Crystal  Symmetry  Method  Shear modulus [GPa]  Young's modulus [GPa]  Poisson ratio  Density [g/cm³]  Hydrostatic bulk modulus [GPa]  Universal anisotropy index
orthorhombic Hf3ZnN  Cmcm, no. 63  r²SCAN  104  256  0.24  12.5  162  0.16